Simulation summary

DFT (LDA) run on Bi5 S4 Sb1 Te5 [Cm], freestanding sheet, 2 layers finished: computed bandgap = 0.77 eV
MS0 run on Pd1 Ta2 [Fmmm], (010) facet, 12.8 Å film finished: computed bandgap = 0.00 eV
hybrid DFT (HSE06) run on MgScZr2 [P4mm], (110) surface, 8.9 Å film finished: computed bandgap = 0.00 eV
DFT-PBEsol run on Al4 Ir2 Ni1 Pt1 [P4mm], (110) facet, 10.4 Å film finished: computed bandgap = 0.00 eV